[DFT-PBEsol] Ba2Pd6SnP (space group R-3m), neutral barium-site vacancy, 30-atom cell, μ_i = μ_i(pure element): defect formation energy = 3.70 eV
[DFT (LDA)] In4Ga3Te6Se (space group P-1), neutral tellurium-site vacancy (next to 2 Ga and 4 In), 28-atom cell, μ_i = μ_i(pure element) (remark: doubtful: it includes the strain energy of another functional's geometry): defect formation energy = 1.38 eV